First-principles data

| crystal | symmetry | theory | remark | result |
|---|---|---|---|---|
| WMoKCs3O8 | P3m1, No. 156 | PET-OMat-S (machine-learned potential) | - | volume 23.3 Å³ per atom |
| HgMg3S2Se2 | R3m, No. 160 | LDA | without LO-TO splitting | top optical phonon 375 cm⁻¹ |